{"formula": "initially bare monoclinic WO3(001), after replacing 2.8 O per nm² by 2 Br each", "case": "1.08 nm² cell", "xc": "r2SCAN+rVV10", "remark": "from a provisional projection", "bond-averaged Br-W ICOHP for added Br atoms with W coordination number 1 [eV]": -4.42, "ICOBI bond index of the Br–W bonds, averaged over added Br with W coordination number 1": 0.86}